Computed values

- amorphous In-Ga oxide (In:Ga = 1:5), Ga atom (bonded to 5 O at 1.88 to 1.95 Å), defect-free, quenched sample 4: LAK on r2SCAN geometries (remark: such values missed their lab check; a learned potential made the glass) ⁷¹Ga QCC (C_Q) -7.9 MHz
- outward diffusion of O at the stepped Ru(10-15) surface, the most weakly bound atom of an adsorbed layer of 14.8 O atoms/nm² (15 per cell), with the others left on the surface, from its most stable site 2.15 to 4.3 Å deep to that up to 2.15 Å deep: BEEF-vdW on rescaled rev-vdW-DF2 geometries (remark: not checked against measurements) overall activation energy (no ZPE) 1.34 eV
- F_O defect in amorphous InGaZnO4 with a low mass density of 5.53 g cm⁻³, threefold O site in the pristine host, with Ga at 1.86 Å, Zn at 1.96 Å and In at 2.11 Å: HSE06 (relaxed in HSE06) (remark: a learned potential made the glass; not checked against measurements; one site in one model) Fermi level, counted upwards from the conduction band minimum, at which the ion takes two electrons and parts into a neutral O vacancy and a distant ion (charge +1) 0.34 eV
- an N dangling bond (backed by three Ga) with Se in place of the N near the interface of SiO2 on the polar faces of GaN, 1.1 Å into the GaN from interface 2, the N face, (000-1), of GaN against SiO2: TASK (remark: one site in one model; one charge is only metastable; its depth differs with its charge; the same calculation in HSE06 missed its lab check) defect transition level (+2/+1) above EV of GaN -0.47 eV
- decomposition of adsorbed COH to adsorbed OH and adsorbed atomic carbon on Hf/N-terminated HfN(100): r2SCAN+rVV10//rev-vdW-DF2 (remark: the same calculation in rev-vdW-DF2 missed its lab check) activation energy from the adsorbed reactant 0.06 eV
- clean Si-Co-Si trilayer-terminated CoSi2(111), surface Si atom (bonded to 4 Co and 2 Si, and to Ti of the adsorbate; 1.4 Å below the adsorbate-free surface's top heavy atom) beside reacted TiI4 (split into I3Ti (on Co and Si) and I (on Co and Si)), adsorbed at an areal density of 0.91/nm²: r2SCAN+rVV10 (remark: other products may be lower) length of the shortest silicon–cobalt bond 2.23 Å, maximum bond distance r_max(Si–Co) 2.39 Å, lower end of the Si–Si bond-length range 2.59 Å, longest Si-Si bond distance 2.61 Å, Si(surface)-Ti(adsorbate) bond distance 2.68 Å
- cubic yttrium sesquioxide [#206], hafnium on the yttrium site next to calcium on the yttrium site, charge +1, spin 1/2, on the Y site with 6 O at a mean 2.28 Å and the Y site with 6 O at a mean 2.28 Å, about C1 symmetry, nucleus: Hf with 6 O at 2.06 to 2.21 Å, part of the defect, 5.6 Å from the atom with the most spin: PBEsol on HSE06 geometries site spin magnetisation (Voronoi-cell integration) 0.000 electrons
- amorphous In-Ga-Zn-O (In:Ga:Zn = 3:1:1), In atom (bonded to 6 O at 2.10 to 2.31 Å), undefected host, quenched structure no. 8: r2SCAN with semicore states (remark: such values missed their lab check, which had only other elements; a learned potential made the glass) ¹¹⁵In quadrupolar coupling constant C_Q -264 MHz
- c-boron nitride, calcium–vacancy pair moving on the boron sublattice, path: the lowest for long-range travel, charge -4: r2SCAN (remark: not checked against measurements) energy barrier to migration with the cell volume changed hydrostatically by -1.5% 4.035 eV, energy barrier to migration with the cell volume changed hydrostatically by +1.5% 4.016 eV, migration energy at -2% biaxial strain in the (001) plane for the most favorable orientation 4.022 eV, migration energy at +2% biaxial strain in the (001) plane for the most favorable orientation 3.896 eV, lowest migration barrier over all orientations with uniaxial stress along [110] giving -1% strain 4.064 eV, lowest migration barrier over all orientations with uniaxial stress along [110] giving +1% strain 3.854 eV
- H transfer to the surface (W(CH3)6* → W(CH2)(CH3)5* + H*) on the Si-terminated (112) slab of tetragonal WSi2 with a preadsorbed Cl layer of 6.4 atoms nm⁻², surface cell area 1.24 nm²: RPBE//rev-vdW-DF2 (remark: the layer has a lower arrangement that the search missed; the surface itself rearranges; the layer rearranges into a higher form than its reference, and a lower one may exist; may include a further rebuilding of the surface; only an estimate, as no saddle converged; the clean surface's value is doubtful) transition-state energy relative to that on the clean surface, both referenced to the gas phase 1.05 eV
- In at the Σ27 (115)[1-10] symmetric tilt grain boundary in fcc Cu, substituting on the most open Cu site, one solute atom per 1.00 nm²: r2SCAN (remark: this method missed its lab check) E_seg relative to a substitutional site in bulk Cu (negative if bound) -0.66 eV
- V on Ta's site in amorphous Ru37Ta37N26, mean over sites: r2SCAN (remark: not checked against measurements; a learned potential made the glass; only 1 site gave a value; sites were chosen for an easy hop of the host's atom) vacancy binding energy, Eb, with a neighbouring Ta vacancy (positive if attractive) -0.16 eV, vacancy-hop activation energy relative to Ta self-diffusion (migration barrier difference minus binding energy) -0.36 eV
- Ti(0001) (clean surface), ordered monolayer of the thiol C12H26S (R-SH → RS* + ½ H2, R = dodecyl), coverage 3.85 molecules nm⁻², 2 per surface cell: rev-vdW-DF2 (remark: this kind of calculation missed its lab check; r2SCAN+rVV10's magnetism here may be an artefact; such tilts were far too large; without spin, though the layer may be magnetic) average chain tilt angle with respect to the surface normal 50.5 degrees
- IrAl [#221], unsupported (110) film with a thickness of 5.08 nm, made, at 300 K, for charge transport in the [1-10] direction in a slab of 24 atomic planes: RPBE on rescaled r2SCAN geometries (remark: not checked against measurements) width-normalised Sharvin conductance GSh/W 17.6 G₀/nm, Sharvin conductance per unit area 0.266 ×10¹⁵ S/m², area-normalized ballistic conductance relative to bulk 0.827, electrical conductivity normalized to the bulk value for the same constant relaxation time 0.649
- Ni2Al3 [#164], lithium on the nickel site: r2SCAN (remark: not checked against measurements) dissolution energy of Li with elemental bulk Li and Ni as reference states 1.67 eV
- Si(100)-(2×1), with one NH2 and one H on each dimer, and every NH2 on the same side of the row, band of the scissor of NH2 bonded to Si (4 modes per cell) at the reacting site before the step N-H* + HfCl4 → N-HfCl3* + HCl, 1.2 nm² cell: PBEsol (remark: not checked against measurements) IR intensity per cell with the field normal to the surface 37 km/mol
- aqueous oxidation of the Ge-Ge bond of GeH-Ge at a corner of a ten-atom cage cut from germanium and capped with H, as on a (111) face (a cluster model of germanium) by H2O2, 3 additional explicit water molecules, 1 M etchant, single-step oxidation: ωB97M-V/C-PCM//B3LYP-D4 (remark: this method missed its lab check; B3LYP-D4 and ωB97M-V disagree, so the saddle may be misplaced; probably too high, as this functional overestimates saddles with a long O-O bond; ωB97M-V's barriers for Ge and SiGe are far above those from measured etch rates) Gibbs free energy barrier at 25 °C (largest rise from the reactants or any preceding minimum) 179.2 kJ/mol, log10 of the per-bond transition state theory rate in s⁻¹ at 25 °C in 1 M etchant -18.6
- monoclinic zirconium(IV) oxide, titanium on the zirconium site next to fluorine on the oxygen site, ground-state configuration in each charge state: HSE06 (remark: the supercell may bias an open shell's anisotropy; not checked against measurements) lowest eigenvalue of the elastic dipole tensor in charge state 0 (positive for lattice expansion) -6.7 eV, intermediate principal elastic dipole component, charge 0 (sign convention: positive = expansive) -4.6 eV, largest principal value of the elastic dipole tensor in charge state 0 (positive for lattice expansion) -1.4 eV
- rhombohedral dibismuth triselenide [#166], carbon interstitial defect: r2SCAN+rVV10 nearest-neighbour distance dNN of C (neighbour: Se), charge +4 1.85 Å, nearest-neighbour distance dNN of C (neighbour: Se), charge +3 1.87 Å, nearest-neighbour distance dNN of C (neighbour: Se), charge +2 1.74 Å, nearest-neighbour distance dNN of C (neighbour: Se), charge +1 1.78 Å, nearest-neighbour distance dNN of C (neighbour: Se), charge 0 1.83 Å, nearest-neighbour distance dNN of C (neighbour: Se), charge -2 1.91 Å
- reaction Ni(EtCp)2(g) + 5 H2(g) → Ni(s) + 7 C2H4(g): ωB97M(2) with measured sublimation enthalpies (remark: the same calculation in ωB97M-V missed its lab check) ΔHr at 298 K 2.50 eV
- wurtzite gallium mononitride, gallium vacancy next to beryllium on the gallium site, spin-polarized, total moment 2 μB at charge state +2 and 1 μB at charge state +1: DD-r2SCAN (remark: the same atoms are lower as another defect; such values missed their lab check) Franck–Condon energy EFC in final charge state +2, from the ground-state geometry of initial charge state +1 0.71 eV, Huang–Rhys factor on the q = +2 potential energy surface, starting from the q = +1 structure 18, effective phonon energy ħΩ in charge state +2, along the +2/+1 configuration coordinate 35 meV, Franck–Condon energy EFC in final charge state +1, from the ground-state geometry of initial charge state +2 0.72 eV, Huang–Rhys factor on the q = +1 potential energy surface, starting from the q = +2 structure 18, effective phonon energy ħΩ in charge state +1, along the +2/+1 configuration coordinate 36 meV
- α-dibismuth tritelluride, sodium interstitial defect, best-case growth conditions for incorporation, μ_Na = -1.67 eV with the elemental standard state as zero: r2SCAN+rVV10 with HSE06 band edges + a hydrogenic model with r2SCAN's band mass (remark: a lower state may be missing; not checked against measurements) defect formation energy at the valence band maximum (q = 0) 0.81 eV
- α-quartz silicon(IV) oxide, copper interstitial defect next to zirconium on the silicon site, ground-state configuration in each charge state: DD-r2SCAN (remark: not checked against measurements) ΔV_rel (q = +2, EF = EV) 14.9 Å^3, trace of the relaxation volume tensor for q = +2, EF at the CBM 56.3 Å^3
- 3C-SiC [F-43m], vanadium (V, which isn't a vacancy) on Si's site, 3C polytype, charge 0, spin 1/2, about D2d symmetry, nucleus: Si with 4 C at 1.87 to 1.89 Å, 3.1 Å from the atom with the most spin, mean of 8 alike: r2SCAN on HSE06 geometries (remark: the isotropic part lacks core polarization) isotropic hyperfine constant a(²⁹Si) -29.5 MHz, b(²⁹Si) (A∥ = a + 2b) -1.59 MHz
- amorphous In-Ga-Zn-O (In:Ga:Zn = 2:1:3), H atom (neighbours In at 1.89 Å (which has 5 O), In at 2.08 Å (4 O); nearest O at 2.67 and 2.73 Å) at an O vacancy holding one H (charge +1; as H on metal; the missing O was bonded to 3 In; nearest metals In at 2.1 Å, In at 2.2 Å, In at 2.6 Å, Ga at 2.7 Å and Ga at 3.2 Å): LAK on r2SCAN geometries (remark: such values missed their lab check, which had only other elements; a learned potential made the glass) quadrupolar coupling C_Q(²H) 0.049 MHz, quadrupolar asymmetry parameter ηQ 0.23
- Ge(001)-(2×1) with all other surface sites capped by H, reaction PH2* + H* → PH* + H2(g) (elimination from an adsorbed fragment; the group's H leaves with the other site's H) at the two atoms of one dimer (Ge-PH2 and Ge-H), 2.56 nm² surface cell: r2SCAN+rVV10 (remark: not checked against measurements) reaction energy to the separated products at the best site found 1.07 eV
- F-covered GaAs(110) at a coverage of 8.9 F atoms/nm², starting from the clean surface, 1.35 nm² surface cell: r2SCAN+rVV10 (remark: a rebuilt layer, which a real surface needn't reach; from a provisional projection) mean ICOHP per F–Ga bond for added F coordinated to 2 Ga and lying more than 0.6 Å below at least one of them -4.32 eV, ICOBI_avg(F–Ga) for introduced F bound to 2 Ga (the highest of them more than 0.6 Å above that F) 0.39
- CuZn [Pm-3m], in shear on (112) along [-1-11], other stresses relaxed: r2SCAN (remark: not checked against measurements; so low a stress is rough, and there may be a later peak) engineering shear strain γ at the ideal shear strength 5.7 %
- amorphous ternary oxide containing gallium and zinc in a mole ratio of 1 to 5, Zn atom (bonded to 4 O; 3.79 Å from the defect) at an O vacancy (charge +2; the missing O was bonded to 4 Zn; nearest metals Zn at 2.1 Å, Zn at 2.4 Å, Zn at 2.5 Å, Zn at 2.5 Å and Zn at 3.0 Å): r2SCAN (remark: such values missed their lab check; a learned potential made the glass) ⁶⁷Zn quadrupolar coupling constant C_Q -30.1 MHz, quadrupolar asymmetry parameter ηQ 0.43
- monoclinic HfO2 [P21/c], Si on Hf's site next to a vacancy of O, on the O site with 3 Hf neighbours at a mean 2.08 Å, net spin 1 μB at charge +1 and 0 μB at charge 0, in a metastable form at charge +1: HSE06 (remark: one charge is never the lowest (negative U); such values missed their lab check) Franck–Condon energy EFC in final charge state +1, from the ground-state geometry of initial charge state 0 1.48 eV, Huang–Rhys factor on the q = +1 potential energy surface, starting from the q = 0 structure 47, effective phonon energy ħΩ in charge state +1, along the +1/0 configuration coordinate 27 meV, Franck–Condon energy EFC in final charge state 0, from the ground-state geometry of initial charge state +1 1.52 eV, Huang–Rhys factor on the q = 0 potential energy surface, starting from the q = +1 structure 41, effective phonon energy ħΩ in charge state 0, along the +1/0 configuration coordinate 33 meV
- oxygen vacancy (V_O) in the vicinity of the β-Ga2O3(-201)/amorphous Al2O3 interface, 6.0 Å inside β-phase Ga2O3 from interface #1: TASK (remark: one site in one model; shallow levels aren't counted) stable charge with the Fermi level at the VBM of β-Ga2O3 2 e, stable charge state at EF = CBM of β-Ga2O3 0.00 e
- hydrolytic Si–O scission aided by H3PO4(aq) in the Si(CH3)2(OH)-OH cluster representing a low-k SiCOH dielectric, direct mechanism with no adduct intermediate, 3 additional explicit waters, etchant concentration 1 mol/L: r2SCAN-D4/SMD//B3LYP-D4 (remark: this method missed its lab check; the change with temperature is unreliable) log10 of the per-bond transition state theory rate in s⁻¹ at 80 °C in 1 M etchant -1.0, log10 of the per-bond transition state theory rate in s⁻¹ at 160 °C in 1 M etchant -0.1